{"compound": "WC", "space_group": "P-6m2", "system": "free-standing 1.28 nm thick (0001) film, 9 atomic layers, W-terminated on both sides, ordered O adlayer of 6.8 atoms/nm² on the top surface", "method": "RPBE on rescaled r²SCAN geometries", "remark": "not checked against measurements", "adsorption energy per O atom (against ½ O2, negative if bound, without zero-point energy) [eV]": -4.25}